Computed values

Compound; Space group; Case; experimental value; Functional; Remark; Result
Mg3Nb6O11; P-3m1; Si substituting for O (next to 1 Mg and 3 Nb), 1 in 22; -; DFT-r2SCAN; -; "lattice constant a 6.089 Å; lattice constant c 7.603 Å; mean distance from the doped site to its 4 nearest neighbours 2.482 Å; change in volume per atom 3.187 %"
In2SSi; P-4m2; -; -; DFT-HSE06; -; "elastic constant C44 35.10 GPa; Poisson's ratio (Hill average) 0.285; longitudinal speed of sound in a polycrystal 4.536 km/s; transverse speed of sound in a polycrystal 2.487 km/s; elastic Debye temperature 274.5 K"
Sc5Sn3; P63/mcm; -; -; mBEEF; -; density of states within about 0.4 eV of the Fermi level 0.679 states/eV per atom
MgCu2SnSe4; Pmn21; (010) surface, 14.0 Å film; -; HISS+SOC; doubtful: the k-points may have missed a band edge, or a crossing of bands; electron affinity 5.45 eV
AuBa; Pnma; Cu incorporated on the Au sublattice (Cu_Au), 1 in 16; -; r2SCAN+SOC; doubtful: it includes the strain energy of another functional's geometry; substitution energy 1.55 eV
ZrTiPd2Cu2Al2; P-4m2; -; -; DFT-HSE06; -; density of states within about 0.4 eV of the Fermi level 0.332 states/eV per atom
Be4B; P4/nmm; (100) surface, 6.7 Å film; -; HISS; -; calculated band gap 0.00 eV
InNi2Te; Pbcm; neutral antisite Te on the In sublattice (Te_In), 32-atom cell, from the pure elements; -; MACE-MPA-0 (machine-learned potential); -; formation energy -0.38 eV
AgCuZn2; I-4m2; neutral Zn vacancy (site 2 of 2), 36-atom cell; -; DFT-PBEsol; -; density of states within about 0.4 eV of the Fermi level 0.255 states/eV per atom
Ag2HgSe4Si; I-42m; -; -; DFT-r2SCAN; -; calculated smallest direct gap 0.387 eV
C; Fd-3m; -; a = 3.567 Å (diamond, 298 K, recovered after high-pressure laser heating, powder XRD); DFT-r2SCAN; -; lattice constant a 3.563 Å
Mn2FeCo; Pmm2; Cu substituting for Fe, 1 in 8; -; DFT-PBEsol; -; density of states within about 0.4 eV of the Fermi level 1.193 states/eV per atom
Rb2Se4Sn2Sr; C2/m; -; -; PET-MAD-S 1.6 (machine-learned potential); -; volume 33.4 Å³/atom
Pt2GeSi; Pmma; (100) surface, 7.3 Å film; -; DFT-PBEsol; -; "mean distance to the nearest neighbour 2.455 Å; distance between the film's outermost nuclei 5.181 Å; shortest distance between two atoms 2.445 Å"
P3Sc7; P63mc; W incorporated on the Sc sublattice (W_Sc) (site 1 of 3), 1 in 28; -; DFT-PBEsol; -; substitution energy 0.82 eV
CsCuSe2Zn; Cmme; -; -; PET-OMAD-S (machine-learned potential); -; formation energy -0.69 eV/atom
C2SiTaTi2; P-3m1; neutral antisite Si on the C sublattice (Si_C) (next to 3 Ta and 3 Ti), 48-atom cell, from the pure elements; -; DFT-HSE06; doubtful: it includes the strain energy of another functional's geometry; formation energy 4.01 eV
Al5CuTi; R3m; Sn incorporated on the Al sublattice (Sn_Al) (site 4 of 5), 1 in 20; -; DFT-r2SCAN; -; "lattice constant a 2.836 Å; lattice constant c 47.66 Å; mean distance from the doped site to its 12 nearest neighbours 2.899 Å; change in volume per atom 2.408 %"
C3Cr2NTi2(11-20) slab; R-3m; 7.3 Å film; -; DFT-PBEsol; -; surface energy 3.03 J/m2
C2Sb2Ti3V; P3m1; -; -; r2SCAN+SOC; doubtful: it includes the strain energy of another functional's geometry; formation energy -0.71 eV/atom
Ge2Mo3Si4(101) slab; I4/mmm; 9.6 Å film; -; DFT-r2SCAN; -; "mean distance to the nearest neighbour 2.573 Å; distance between the film's outermost nuclei 9.165 Å; shortest distance between two atoms 2.502 Å"
Au8Mg2Pd(110) slab; C2/m; 11.6 Å film; -; HISS; doubtful: it includes the strain energy of another functional's geometry; surface energy 1.24 J/m2
ordered Cd0.75Zn0.25S0.5Se0.5(010) slab; Amm2; 10.5 Å film; -; DFT (LDA); doubtful: it includes the strain energy of another functional's geometry; surface energy 0.53 J/m2
CGe2Si9Sn2; Cm; -; -; HISS; -; volume 20.1 Å³/atom
Np2OS; P4/mmm; -; -; MS-PBEl; -; magnetic moment 1.80 μB/atom
Br6Ge2Pb; -; neutral antisite Pb on the Ge sublattice (Pb_Ge) in a sheet, 27-atom cell; -; DFT-PBEsol; -; "height between the outermost atoms 3.548 Å; mean outward shift of the defect site's first shell of neighbours 0.195 Å; largest shift of a host atom 0.252 Å"
TaWN; P31m; (10-10) surface, 18.0 Å film; -; MACE-MPA-0 (machine-learned potential); -; surface energy 2.26 J/m2
Ca5Sn2Sb; I4/mcm; neutral N interstitial, 32-atom cell, from the pure elements; -; DFT-HSE06; doubtful: it includes the strain energy of another functional's geometry; formation energy -1.20 eV
AgAuCa4N2; Pm; -; -; DFT-r2SCAN; -; "lattice constant a 3.558 Å; lattice constant b 4.906 Å; lattice constant c 9.284 Å"
LaPdAs; P63/mmc; Ge substituting for As, 1 in 8; -; DFT-PBEsol; doubtful: the average over energy may be far from the value at the Fermi level itself, and can even change the other way; density of states within about 0.4 eV of the Fermi level 0.273 states/eV per atom
BaF5Y; P4/mmm; neutral Ba monovacancy (V_Ba), 28-atom cell; -; DFT-PBEsol; -; "net spin moment of the cell 2 μB; largest spin moment on one atom 0.212 μB"
Sc2Ti2CBi2; -; (001) film, about 15 Å thick (on the ordered crystal's own axes), with Lu for the outermost Sc; -; BLYP; -; calculated band gap 0.00 eV